* MgCd₂Ge₃As₆ (C2): hybrid DFT (HSE06) density of states within about 0.4 eV of the Fermi level 0.089 states/eV per atom
* ordered Cd₀.₇₅Hg₀.₂₅Se₀.₇₅Te₀.₂₅ (P3m1): DFT (r2SCAN) volume 30.5 Å³/atom